Simulation summary

solid Fe(C5F5)(C5H5) (C5F5 has SMILES Fc1c(F)c(F)[c-](F)c1F), molecular crystal, space group P21/m, 2 formula units per primitive cell; rev-vdW-DF2; average Fe-C bond distance: 2.024 Å; shortest intermolecular d(C···C): 3.35 Å; smallest intermolecular F–H separation: 2.51 Å; smallest intermolecular F–C separation: 3.12 Å; smallest intermolecular Fe–F separation: 4.03 Å